{"compound": "Li₃Au₂Tl", "space_group": "P4/mmm", "method": "r2SCAN meta-GGA", "heat of formation [eV atom⁻¹]": -0.43}
{"compound": "Y₂PCl₂", "space_group": "R3̄m", "method": "r2SCAN+rVV10", "heat of formation [eV atom⁻¹]": -2.30}
{"compound": "NH₄Cl₃", "space_group": "R3m", "method": "optB86b-vdW", "heat of formation [eV atom⁻¹]": -0.55}
{"compound": "K9Ca3Rh4Si4", "space_group": "Fmmm", "method": "r2SCAN meta-GGA", "heat of formation [eV atom⁻¹]": -0.50}
{"compound": "GeIBr", "space_group": "Pmmn", "method": "rev-vdW-DF2", "heat of formation [eV atom⁻¹]": -0.42}
{"compound": "CoBe3Zn2", "space_group": "R-3m", "method": "r2SCAN meta-GGA", "heat of formation [eV atom⁻¹]": -0.09}
{"compound": "BaBeS2", "space_group": "I-42d", "method": "r2SCAN meta-GGA", "heat of formation [eV atom⁻¹]": -1.69}
{"compound": "Mg₂PtTe₂I₄", "space_group": "P3̄m1", "method": "vdW-DF3-opt2", "heat of formation [eV atom⁻¹]": -0.82}
{"compound": "Cu2TeSe", "space_group": "P-4m2", "method": "r2SCAN meta-GGA", "heat of formation [eV atom⁻¹]": -0.13}
{"compound": "Ca2GaSbO6", "space_group": "P21/c", "method": "r2SCAN meta-GGA", "heat of formation [eV atom⁻¹]": -2.49}
{"compound": "La₇Th₈Al₅", "space_group": "P4/m", "method": "r2SCAN meta-GGA", "heat of formation [eV atom⁻¹]": -0.14}
{"compound": "ThPd2", "space_group": "I4/mmm", "method": "r2SCAN meta-GGA", "heat of formation [eV atom⁻¹]": -0.91}
{"compound": "CsHBr₂", "space_group": "Immm", "method": "PBE0", "heat of formation [eV atom⁻¹]": -1.15}
{"compound": "Y₂BP₇O₂₂", "space_group": "R3c", "method": "r2SCAN meta-GGA", "heat of formation [eV atom⁻¹]": -2.65}
{"compound": "HfSb₂", "space_group": "I4/mcm", "method": "r2SCAN meta-GGA", "heat of formation [eV atom⁻¹]": -0.46}
{"compound": "In₂TeSeCl₂", "space_group": "Cm", "method": "optB86b-vdW", "heat of formation [eV atom⁻¹]": -0.75}